Calculations on the (11-20) face of MgReN2 in P63/mmc, hexagonal (t_film = 7.2 Å) with MACE-MPA-0 (machine-learned potential) yield a surface energy of 1.23 J/m².
Calculations on the (11-20) face of EuGe2-type BaSi2 (t_film = 12.2 Å) with PET-OMAD-S (machine-learned potential) yield a surface energy of 0.52 J/m².
Calculations on the (100) face of HfSiSe in P4/nmm, tetragonal (t_film = 9.0 Å) with DFT (LDA) (remark: doubtful: it includes the strain energy of another functional's geometry) yield a surface energy of 1.90 J/m².
Calculations on the (100) face of RuCoGeSi in P21, monoclinic (t_film = 13.9 Å) with SevenNet-l3i5 (machine-learned potential) yield a surface energy of 1.36 J/m².
Calculations on the (111) surface of TiAg3 in Pm-3m (7.1 Å film) with DFT-PBEsol yield a surface energy of 1.11 J/m².
Calculations on the (110) face of TaP in I41md, tetragonal (t_film = 7.1 Å) with LAK (remark: doubtful: it includes the strain energy of another functional's geometry) yield a surface energy of 2.18 J/m².
With SevenNet-l3i5 (machine-learned potential), we obtain for the (010) face of ordered LiGaSe1.5S0.5 in Cm, monoclinic (t_film = 5.9 Å) a surface energy of 0.25 J/m².
With DFT (r2SCAN), we obtain for the (11-20) face of Ni3CuSn2 in P-6m2, hexagonal (t_film = 6.5 Å) (remark: doubtful: it includes the strain energy of another functional's geometry) a surface energy of 1.09 J/m².
Calculations on the (11-20) face of NiCu in P-6m2, hexagonal (t_film = 7.4 Å) with DFT-PBE (remark: doubtful: it includes the strain energy of another functional's geometry) yield a surface energy of 2.01 J/m².
With PET-OMat-S (machine-learned potential), we obtain for the (001) surface of CoNiSi2 in P21 (8.8 Å film) a surface energy of 1.17 J/m².
With MACE-MPA-0 (machine-learned potential), we obtain for the (10-10) face of Mg10CdPb in P-62m, hexagonal (t_film = 4.8 Å) a surface energy of 0.68 J/m².
Calculations on the (010) face of ordered Mg0.25Zn0.75O in Amm2, orthorhombic (t_film = 7.8 Å) with DFT-PBEsol yield a surface energy of 2.81 J/m².
With SevenNet-l3i5 (machine-learned potential), we obtain for the (110) face of TiNbRu2 in Fm-3m, cubic (t_film = 4.4 Å) a surface energy of 1.83 J/m².
Calculations on the (11-20) surface of CdGeN2 in P3m1 (8.2 Å film) with DFT-PBEsol yield a surface energy of 0.74 J/m².
With MEAM (force field), we obtain for the (11-20) face of MnCo in P-6m2, hexagonal (t_film = 6.1 Å) a surface energy of 1.80 J/m².
With rSCAN, we obtain for the (11-20) face of NiAuSn2 in P-3m1, trigonal (t_film = 10.4 Å) (remark: doubtful: it includes the strain energy of another functional's geometry) a surface energy of 0.96 J/m².
Calculations on the (010) face of TiSi in Cmmm, orthorhombic (t_film = 8.3 Å) with r²SCAN+rVV10 (remark: doubtful: it includes the strain energy of another functional's geometry) yield a surface energy of 1.42 J/m².
Calculations on the (001) face of tetragonal LaC2 (t_film = 13.1 Å) with r²SCAN+D3(BJ) (remark: doubtful: it includes the strain energy of another functional's geometry) yield a surface energy of 1.04 J/m².
Calculations on the (100) face of InBi in P4/nmm, tetragonal (t_film = 5.0 Å) with PW91 (remark: doubtful: it includes the strain energy of another functional's geometry) yield a surface energy of 0.27 J/m².
With DFT-PBEsol, we obtain for the (100) face of t-HfO2 (t_film = 9.0 Å) (remark: doubtful: it includes the strain energy of another functional's geometry) a surface energy of 1.66 J/m².
With DFT-PBE, we obtain for the (11-20) surface of PtSeTe in P3m1 (7.8 Å film) (remark: doubtful: it includes the strain energy of another functional's geometry) a surface energy of 0.82 J/m².
Calculations on the (001) face of Rb5H4Cl in I4/mmm, tetragonal (t_film = 12.4 Å) with PET-OMat-S (machine-learned potential) yield a surface energy of 0.09 J/m².
Calculations on the (100) surface of Au3Bi in Pmmn (4.6 Å film) with MACE-MPA-0 (machine-learned potential) yield a surface energy of 0.65 J/m².
With DFT-PBE, we obtain for the (010) face of PtNiSi2 in Pmc21, orthorhombic (t_film = 5.8 Å) (remark: doubtful: it includes the strain energy of another functional's geometry) a surface energy of 2.05 J/m².
With DFT (LDA), we obtain for the (010) face of Mo3Al in Immm, orthorhombic (t_film = 6.6 Å) (remark: doubtful: it includes the strain energy of another functional's geometry) a surface energy of 2.79 J/m².
With DFT (LDA), we obtain for the (100) face of NiFe in Pmmn, orthorhombic (t_film = 5.0 Å) a surface energy of 3.37 J/m².
Calculations on the (11-20) face of PbSiC2 in P3m1, trigonal (t_film = 6.8 Å) with PET-OMat-S (machine-learned potential) yield a surface energy of 0.97 J/m².
With PBE+D3(BJ), we obtain for the (100) face of ordered Ge0.5Si0.5O2 in Pmn21, orthorhombic (t_film = 5.6 Å) (remark: doubtful: it includes the strain energy of another functional's geometry) a surface energy of 1.21 J/m².
Calculations on the (111) surface of Cu2O in Pn-3m (12.5 Å film) with DFT-PBE yield a surface energy of 0.75 J/m².
Calculations on the (001) surface of Mg3Zn2O5 in Immm (15.1 Å film) with PET-OMAD-S (machine-learned potential) yield a surface energy of 1.67 J/m².
With DFT (LDA), we obtain for the (10-10) surface of Pd2In3 in P-3m1 (12.0 Å film) (remark: doubtful: it includes the strain energy of another functional's geometry) a surface energy of 1.38 J/m².
Calculations on the (110) face of α-MoB (t_film = 6.5 Å) with DFT (r2SCAN) (remark: doubtful: it includes the strain energy of another functional's geometry) yield a surface energy of 2.70 J/m².